First-principles data

compound; space group; system; method; result
(0001)-oriented B2LaNi8Sr surface; P6/mmm, No. 191; non-spin-polarized; PBEsol; surface energy 1.93 J/m2
Rb2S4Zn3; Ibam, No. 72; -; r²SCAN+rVV10; formation energy -1.16 eV/atom
GaMg2Pd2; Immm, No. 71; -; r²SCAN; "shear modulus 31 GPa; Young's modulus 84 GPa"
wurtzite-derived Mg2N3Sb; Cmc21, No. 36; -; DD-r²SCANH with spin-orbit coupling; excess of the least direct gap over the band gap by DD-r2SCANH 0.00 eV